Calculated properties

- amorphous Al2O3 surface bearing 7.2 OH groups per nm², reaction O-H* + AlMe2(OiPr) → O-AlMe(OiPr)* + CH4 (AlMe2(OiPr) = isopropoxodimethylaluminium), 1.11 nm² cell: r²SCAN+rVV10 (remark: one patch of a glass that a learned potential made; the slab has a lower form) H-C distance at the transition state (a bond that the reaction forms) 1.40 Å, Al-O distance at the transition state (a bond that the reaction forms) 1.77 Å, O-H distance at the transition state (a bond that the reaction breaks) 1.21 Å, Al-C distance at the transition state (a bond that the reaction breaks) 2.12 Å, lower bound on the transition state's imaginary frequency 849 cm-1
- adsorbed titanium cluster of 4 atoms on clean MgO(100), unreacted with the surface: rev-vdW-DF2 (remark: the same calculation in r2SCAN+rVV10 missed its lab check) energy of the heaped or upright form less the flat-lying form 1.03 eV
- SiH2F⁻ formation by electron attachment to gas-phase SiH3F with loss of a neutral hydrogen atom: r²SCAN-D4//ωB97X-D3(BJ) (remark: not checked against measurements) thermochemical threshold energy at 0 K 2.48 eV
- amorphous In-Ga oxide (In:Ga = 2:1), In atom (bonded to 5 O and 1 H; to 6 O without the defect; 1.94 Å from the defect) at an O vacancy holding one H (charge +1; as H on metal; the missing O was bonded to 3 In and 1 Ga; nearest metals In at 2.1 Å, Ga at 2.1 Å, In at 2.4 Å, In at 2.6 Å and In at 3.3 Å): HSE06 on r²SCAN geometries (remark: such values missed their lab check, which had only other elements; a learned potential made the glass) quadrupole coupling C_Q of ¹¹⁵In -243 MHz